When Hg4SiGe3 (#160) is calculated with PET-OMat-S (machine-learned potential) (remark: without LO-TO splitting), the maximum zone-center phonon frequency (no LO-TO splitting) is 386 cm^-1.
We ran PET-OMat-S (machine-learned potential) on Ni5MoTaW (#8) (remark: without LO-TO splitting) and found that its maximum zone-center phonon frequency (no LO-TO splitting) is 261 cm^-1.
When ZnCd2Mg3Te6 (#156) is calculated with r2SCAN (remark: without LO-TO splitting), the maximum zone-center phonon frequency (no LO-TO splitting) is 281 cm^-1.
We ran PET-MAD-S 1.6+D3(BJ) (machine-learned potential) on C12H12S4 (#14) (external pressure of 2 GPa) (remark: doubtful: the cell isn't fully relaxed; without LO-TO splitting) and found that its maximum zone-center phonon frequency (no LO-TO splitting) is 3122 cm^-1.
We ran MACE-MPA-0 (machine-learned potential) on Bi2Si2O7 (Fd-3m) (remark: without LO-TO splitting) and found that its maximum zone-center phonon frequency (no LO-TO splitting) is 676 cm^-1.
When C26H17F2NO4 (#2) (external pressure of 2 GPa) is calculated with HSE06+D3(BJ) (remark: doubtful: the cell isn't fully relaxed; without LO-TO splitting), the maximum zone-center phonon frequency (no LO-TO splitting) is 3289 cm^-1.
We ran PET-OMat-S (machine-learned potential) on Ir2ZnGe (#225) (remark: without LO-TO splitting) and found that its maximum zone-center phonon frequency (no LO-TO splitting) is 205 cm^-1.
We ran SevenNet-0 (machine-learned potential) on Pt3Pd3Ta2 (#47) (remark: without LO-TO splitting) and found that its maximum zone-center phonon frequency (no LO-TO splitting) is 165 cm^-1.
When Co7Fe (#187) is calculated with PBEsol (remark: without LO-TO splitting), the maximum zone-center phonon frequency (no LO-TO splitting) is 305 cm^-1.
We ran PBEsol on Tl2TeO4 (#139) (remark: without LO-TO splitting) and found that its maximum zone-center phonon frequency (no LO-TO splitting) is 688 cm^-1.
When TaYZnSrO6 (#216) is calculated with SevenNet-0 (machine-learned potential) (remark: without LO-TO splitting), the maximum zone-center phonon frequency (no LO-TO splitting) is 840 cm^-1.
When HgAu2GeTe2S2 (#5) is calculated with PET-OMAD-S+D3(BJ) (machine-learned potential) (remark: without LO-TO splitting), the maximum zone-center phonon frequency (no LO-TO splitting) is 350 cm^-1.
When InCoFe (#107) is calculated with PBEsol (remark: without LO-TO splitting), the maximum zone-center phonon frequency (no LO-TO splitting) is 258 cm^-1.
When C16H24F4CuN2 (#5) is calculated with rVV10 (remark: without LO-TO splitting), the maximum zone-center phonon frequency (no LO-TO splitting) is 3112 cm^-1.
We ran PBEsol on HgSnSe2 (#123) (remark: without LO-TO splitting) and found that its maximum zone-center phonon frequency (no LO-TO splitting) is 133 cm^-1.
When SrHfSe3 (strontium hafnium selenide) (#38) is calculated with PET-MAD-S 1.6 (machine-learned potential) (remark: without LO-TO splitting), the maximum zone-center phonon frequency (no LO-TO splitting) is 217 cm^-1.